Computed values

| Crystal | Symmetry | System | Functional | Remark | Result |
|---|---|---|---|---|---|
| monoclinic InGaZnO4 | P2/m | N-for-O substitution adjacent to a vacancy on the In sublattice (N_{O}–V_{In}), row-ordered Ga/Zn, charge state +2, at the In site coordinated by 6 O (2.15–2.21 Å) and the O site coordinated by 1 Ga (1.94 Å) and 3 In (2.21–2.23 Å) | r²SCAN | - | Bader charge of one O atom 1.5 Å from the defect center -0.69 e; Bader charge of one O atom 1.9 Å from the defect center -0.72 e; Bader charge of one O atom 2.7 Å from the defect center -1.26 e; avg. Bader charge (2 O sites, 2.8 Å from defect center) -1.25 e; Bader charge of one In atom 2.8 Å from the defect center 1.91 e; Bader charge of one Ga atom 3.0 Å from the defect center 1.88 e |
| Si(100)-(2×1) with the dangling bond of every dimer atom saturated by one H | - | O atom (bonded to 2 Si of the surface) of reacted RuO4 (split into O2Ru (on Si) and 2 × O (on Si)), coverage 0.85 × 10¹⁴ cm⁻² | r2SCAN on r2SCAN+rVV10 geometries | other products may be lower | Q_Bader of O (ground state) -1.64 e; q_Bader(O) with the core hole (hole charge included) -0.98 e; change in adsorbate Bader electron population from the ground state to the core-hole state (overestimates electron transfer) 0.36 |
| α-Al2O3 | - | Cl-for-O substitution adjacent to a Cl-for-O substitution (Cl_{O}–Cl_{O}), defect charge of +2 | r²SCAN | - | Bader charge of one O atom 4.4 Å from the defect center -1.67 e |
| single O atom inserted into amorphous Ti35Al15N50 | - | in one cell, at the most stable site, with nearby atoms Al 1.78, Ti 1.95, Ti 2.37, Ti 2.45 Å away | r²SCAN | a most stable site has a host atom moved to another place, and a lower one may have been missed; a learned potential made the glass | Bader charge on O -1.45 e; approximate V̄_O per atom 7.0 Å³; change in the cell's magnetic moment on adding O -0.27 μB; max. host atom displacement (N moves most) 2.32 Å |